Computed values

With rev-vdW-DF2, we obtain for PbGeS2 in Pmc2_1 (-1% [100] uniaxial strain) a ΔE vs. the undeformed cell of 0.389 meV atom⁻¹ and a uniaxial stress σ (positive in tension) of -0.507 GPa.